formula & space group & theory & result & observed \\
\hline
Mn2Pd3 & I4/mmm & r2SCAN & maximum sphere-projected spin moment 4.08 Bohr magnetons & Mn2Pd3 (phase not stated): ordered moment = 4.3 μB (for Mn, neutron diffraction) \\
KMg(NH)(NH2) & Pnma & r2SCAN & B_0 20 GPa & - \\
Pd2Se3 & Cmcm & r²SCAN+rVV10 & effective mass of electrons 0.56 m0 & - \\
Ag5Au2Zn5 & C2/m & r2SCAN & unscreened Drude plasma frequency ħω_p 7.81 eV; minimum unscreened plasma energy over polarizations 7.07 eV; plasmonic quality factor −ε_1/ε_2 at 633 nm 2.3; absorptance averaged over the solar spectrum in the opaque limit 19 %; visible light transmittance of a 10 nm film 39 %; width of the hyperbolic region 0.00 eV & - \\
Ba4Mn3O10 & Cmce & r²SCAN+U shifted to the HSE06 gap & direct absorption edge (α = 1 μm⁻¹) 3.68 eV; theoretical absorption onset relative to the band gap 0.02 eV; direct absorption edge (α = 10 μm⁻¹) 3.89 eV; α at 589 nm (direct transitions only) 0.00 per μm; ideal PCE at 0.5 μm absorber thickness (direct transitions only) 0.6 % & - \\
MgNbIr2 & I4/mmm & r2SCAN & ⟨q_Bader⟩(Mg) 1.61 e; ⟨q_Bader⟩(Nb) 1.50 e; ⟨q_Bader⟩(Ir) -1.55 e & - \\
Mn2FeRh3 & P4/mmm & r2SCAN & C11 300 GPa; C12 145 GPa; C13 138 GPa; C33 285 GPa; C44 101 GPa; C66 103 GPa & - \\
BaLa3Mn4O12 & Im-3m & r²SCAN+U & saturation magnetization 0.73 T; DOS spin polarization at E_F 100 % & - \\
La3YSe6 & P21/c & r²SCAN+rVV10 & formation energy relative to the convex hull 76 meV atom⁻¹; energy of cohesion 5.58 eV per atom; volumetric mass density 5.51 g/cm3 & - \\
LaInBi2 & P4/mmm & r²SCAN+rVV10 & EFG tensor eigenvalue V_zz for La -3.94 ×10²¹ V/m²; lanthanum electric field gradient (EFG) asymmetry parameter 0.00; magnitude of the La quadrupole coupling constant 19.6 MHz; highest La NQR frequency 4.21 MHz; EFG tensor eigenvalue V_zz for In 6.85 ×10²¹ V/m²; indium electric field gradient (EFG) asymmetry parameter 0.00 & - \\
Cs2PbS2 & P21/c & r²SCAN + spin-orbit coupling & hole-band spin splitting 0.00 meV; k-linear spin-splitting coefficient of the valence band 0.00 eV Å; spin splitting Δ_CB 0.00 meV; linear spin-splitting coefficient of the conduction band 0.00 eV Å & - \\
Th2Al2Se & R-3m & r²SCAN+rVV10 & magnitude of the Al quadrupole coupling constant 0.836 MHz; highest Al NQR frequency 0.251 MHz; EFG tensor eigenvalue V_zz for Se -2.74 ×10²¹ V/m²; selenium electric field gradient (EFG) asymmetry parameter 0.00 & - \\